Within DFT-r2SCAN, a Zn atom (bonded to 4 O; 3.72 Å from the defect) at interstitial H (charge -1; as H on metal; nearest metals Zn at 1.7 Å, Zn at 1.7 Å, Zn at 2.6 Å, Zn at 2.8 Å and Zn at 3.3 Å) in amorphous InGaZnO4 (a-InGaZnO4) (remark: such values missed their lab check; a learned potential made the glass; usually not the lowest form at this charge; includes a lasting rearrangement of the glass) is found to have a C_Q (e²qQ/h) of ⁶⁷Zn of 33.5 MHz and a quadrupolar asymmetry of 0.69.